Compound & Space group & Functional & Result \\
\hline
La2Ni4AuSn3 & P-4m2 & r²SCAN & ρλ figure of merit along the worst transport axis 28.1 ×10⁻¹⁶ Ω m² \\
Y$_{3}$Co$_{2}$Ni & #123 & r²SCAN & ρλ figure of merit along the worst transport axis 18.7 ×10⁻¹⁶ Ω m²; transport spin polarization 56 % \\
Zr$_{4}$C$_{2}$Te & #166 & r²SCAN & ρλ figure of merit along the worst transport axis 83.3 ×10⁻¹⁶ Ω m²; transport spin polarization 27 % \\
YBi$_{2}$TaO$_{8}$ & #65 & r²SCAN & ρλ figure of merit along the worst transport axis 140 ×10⁻¹⁶ Ω m² \\
La$_{2}$GdMg$_{3}$Pt$_{2}$Au & #38 & r²SCAN & ρλ figure of merit along the worst transport axis 28.1 ×10⁻¹⁶ Ω m² \\
UFe2Ni & P4/mmm & r²SCAN & ρλ figure of merit along the worst transport axis 12.6 ×10⁻¹⁶ Ω m²; transport spin polarization -10 % \\
MnNiSi & Pnma & r²SCAN & ρλ figure of merit along the worst transport axis 28.8 ×10⁻¹⁶ Ω m²; transport spin polarization 79 % \\
HfNbV & #74 & r²SCAN & ρλ figure of merit along the worst transport axis 23.0 ×10⁻¹⁶ Ω m² \\
VGa & #11 & r²SCAN & ρλ figure of merit along the worst transport axis 126 ×10⁻¹⁶ Ω m² \\
Sr$_{2}$Rh$_{3}$CuAs$_{4}$ & #115 & r²SCAN & ρλ figure of merit along the worst transport axis 30.0 ×10⁻¹⁶ Ω m² \\
TiRuGa & #107 & r²SCAN & ρλ figure of merit along the worst transport axis 28.9 ×10⁻¹⁶ Ω m² \\
CaYbC2Br & P-1 & r²SCAN & ρλ figure of merit along the worst transport axis 157 ×10⁻¹⁶ Ω m² \\
Sc$_{3}$Ni$_{2}$In$_{3}$ & #189 & r²SCAN & ρλ figure of merit along the worst transport axis 28.3 ×10⁻¹⁶ Ω m² \\
La$_{3}$Fe$_{2}$Cu$_{2}$Si$_{4}$ & #71 & r²SCAN & ρλ figure of merit along the worst transport axis 54.2 ×10⁻¹⁶ Ω m² \\
MgGa$_{5}$Al & #123 & r²SCAN & ρλ figure of merit along the worst transport axis 9.19 ×10⁻¹⁶ Ω m² \\
Cu$_{9}$Al$_{2}$Ge & #123 & r²SCAN & ρλ figure of merit along the worst transport axis 9.81 ×10⁻¹⁶ Ω m² \\